[DFT (r2SCAN)] beta-silicon nitride [P63/m], nearest-neighbor Mg_{Si}–Ti_{Si} pair (remark: some electrons of Mg_Si–Ti_Si(-3) may be the host's own): binding energy (positive if they attract) (Mg_Si(-2) + Ti_Si(-1) → Mg_Si–Ti_Si(-3)) = -1.11 eV
[hybrid DFT (HSE06)] tetragonal tin monoxide, nearest-neighbor V_{O}–V_{O} pair: binding energy (positive if they attract) (Fermi level at the valence band's top) = -0.02 eV, binding energy (positive if they attract) (Fermi level at mid-gap) = 0.57 eV, binding energy (positive if they attract) (Fermi level at the conduction band's bottom) = 0.57 eV, binding energy (positive if they attract) (between neutral defects) = 0.57 eV
[hybrid DFT (HSE06)] monoclinic HfO2 [P21/c], C on O's site next to Lu on Hf's site: binding energy (positive if they attract) (Fermi level at mid-gap) = 1.07 eV, binding energy (positive if they attract) (Fermi level at the conduction band's bottom) = -0.88 eV, binding energy (positive if they attract) (between neutral defects) = 3.13 eV
[hybrid DFT (HSE06)] gallium arsenide, nearest-neighbor In_{Ga}–Te_{As} pair: binding energy (positive if they attract) (Fermi level at the valence band's top) = -0.01 eV, binding energy (positive if they attract) (Fermi level at mid-gap) = -0.01 eV, binding energy (positive if they attract) (Fermi level at the conduction band's bottom) = -0.01 eV, binding energy (positive if they attract) (between neutral defects) = -0.01 eV
[hybrid DFT (HSE06)] beta-gallium oxide [C2/m], nearest-neighbor Al_{Ga}–Ti_{Ga} pair: binding energy (positive if they attract) (Al_Ga(0) + Ti_Ga(+1) → Al_Ga–Ti_Ga(+1)) = 0.01 eV, binding energy (positive if they attract) (Al_Ga(0) + Ti_Ga(0) → Al_Ga–Ti_Ga(0)) = 0.03 eV
[hybrid DFT (HSE06)] cuprite cuprous oxide, nearest-neighbor Cl_{O}–Zn_{Cu} pair (remark: the host may rearrange around Cl_O–Zn_Cu(-2); the host may rearrange around Cl_O(-1)): binding energy (positive if they attract) (Cl_O(-1) + Zn_Cu(-1) → Cl_O–Zn_Cu(-2)) = 0.90 eV
[hybrid DFT (HSE06)] α-quartz SiO2 [P3221], B on Si's site next to Mg on Si's site (remark: the host may rearrange around Mg_Si(0)): binding energy (positive if they attract) (B_Si(0) + Mg_Si(0) → B_Si–Mg_Si(0)) = 2.96 eV, binding energy (positive if they attract) (B_Si(-1) + Mg_Si(0) → B_Si–Mg_Si(-1)) = 1.59 eV
[hybrid DFT (HSE06)] monoclinic ZrO2 [P21/c], Ga on Zr's site next to Mg on Zr's site (remark: the host may rearrange around Ga_Zr–Mg_Zr(0)): binding energy (positive if they attract) (Ga_Zr(0) + Mg_Zr(0) → Ga_Zr–Mg_Zr(0)) = 1.04 eV
[DFT (r2SCAN)] anatase titanium dioxide, nearest-neighbor Al_{Ti}–Mg_{Ti} pair (remark: the host may rearrange around Al_Ti–Mg_Ti(0); the host may rearrange around Mg_Ti(+1)): binding energy (positive if they attract) (Al_Ti(-1) + Mg_Ti(+1) → Al_Ti–Mg_Ti(0)) = 1.25 eV
[DFT (r2SCAN)] indium phosphide, nearest-neighbor Se_{P}–V_{P} pair (remark: the host may rearrange around Se_P–v_P(0)): binding energy (positive if they attract) (Se_P(+1) + v_P(-1) → Se_P–v_P(0)) = 0.43 eV
[hybrid DFT (HSE06)] hexagonal La2O3 [P-3m1], Ge on La's site next to Zr on La's site: binding energy (positive if they attract) (Fermi level at mid-gap) = 0.30 eV, binding energy (positive if they attract) (Fermi level at the conduction band's bottom) = -0.24 eV
[hybrid DFT (HSE06)] alpha-Al2O3 [R-3c], Zn on Al's site next to a vacancy of Al (remark: Zn_Al–v_Al(+2) can rearrange into a lower defect; Zn_Al–v_Al can rearrange into a lower defect; v_Al(+2) can rearrange into a lower defect; the host may rearrange around v_Al(+2); v_Al can rearrange into a lower defect): binding energy (positive if they attract) (Zn_Al(0) + v_Al(+2) → Zn_Al–v_Al(+2)) = 0.09 eV